r2SCAN-D4/SMD//B3LYP-D4 predicts that the aqueous cleavage of the Si-O bond of Si(NHSiH3)(OSiH3)(OH)-OSiH3 (a cluster model of silicon oxynitride) by water (helped by H3PO4) (3 further explicit waters, etchant at 1 mol/L, associative path) (remark: this method missed its lab check; the change with temperature is unreliable) has a log10 k (Eyring, per bond, k in s⁻¹, 80 °C, 1 M etchant) of -0.3 and a log10 k (Eyring, per bond, k in s⁻¹, 160 °C, 1 M etchant) of 0.1. DD-PBE0 on HSE06 geometries gives F on N's site next to a vacancy of Ga in wurtzite GaN (P63mc) (charge 0, spin 1/2, about C1 symmetry, nucleus: Ga with 4 N at 1.93 to 1.95 Å, 1.93 Å from the atom with the most spin) (remark: the isotropic part lacks core polarization) an isotropic hf interaction constant a of ⁶⁹Ga of -93.1 MHz and a ⁶⁹Ga anisotropic hyperfine parameter b (A∥ = a + 2b) of 3.68 MHz. transition-state theory on r2SCAN+rVV10 predicts that the reaction [C2H5O]* + Ru(PhEt)(Et-chd) → [C2H5O]Ru(PhEt)* + Et-chd (Ru(PhEt)(Et-chd) = (1-ethyl-1,4-cyclohexadiene)(ethylbenzene)ruthenium) at a full inhibitor layer of ethanol (bound by EtOH → C2H5O* + ½ H2; 5.7 per nm²) on bare Ru(0001) (1.57 nm² cell, gas at 10 Pa) (remark: not checked against measurements; from a constrained structure, not a true saddle; the products lie above the transition state; with estimated vibrations) has a log10 of the net rate per site in s⁻¹ at 150 °C, ignoring competing reactions of -28.1, a log10 of the net rate per site in s⁻¹ at 250 °C, ignoring competing reactions of -22.7 and a log10 of the net rate per site in s⁻¹ at 350 °C, ignoring competing reactions of -19.1. HSE06 ΔSCF on r2SCAN+rVV10 geometries gives a Si atom (in Cl4Si2; bonded to 2 Cl and Si, and to O of the surface; one of 2 alike) of reacted Si2Cl6 (split into Cl4Si2 (on O and Zr) and 2 × Cl (on Zr)) on bare monoclinic ZrO2(-111) (coverage 0.75 per nm²) (remark: not checked against measurements; other products may be lower) a Si 2p3/2 core-level shift with respect to Si bound to 3 Cl and another Si in gaseous Si$_2$Cl$_6$ of -1.34 eV.